Computed values

r2SCAN+rVV10 gives a neutral Zn vacancy (site 3 of 7) in MgZn7O8 (Cm) (32-atom cell) a cell spin magnetic moment of 1.964 μ_B and a largest local magnetic moment (spin contribution) of 0.402 μ_B.

PBEsol gives a Bi-for-Te substitution (Bi_{Te}) in orthorhombic MgCd3Se2Te2 (Cmm2) (1/8 substitution) (remark: doubtful: the moment doesn't fit the electron count, so bands are partly filled on this k-mesh) a cell spin magnetic moment of 0.557 μ_B and a largest local magnetic moment (spin contribution) of 0.128 μ_B.

r²SCAN gives a Se-for-Cl substitution (Se_{Cl}) in cubic Rb2LiLuCl6 (Fm-3m) (x_Se = 16.7%) a cell spin magnetic moment of 1 μ_B.

r²SCAN gives a Cd-for-In substitution (Cd_{In}) (site 2 of 2) in monoclinic Y2ScIn3Se6 (C2/m) (1/12 substitution) (remark: doubtful: the moment doesn't fit the electron count, so bands are partly filled on this k-mesh) a cell spin magnetic moment of 0.750 μ_B and a largest local magnetic moment (spin contribution) of 0.308 μ_B.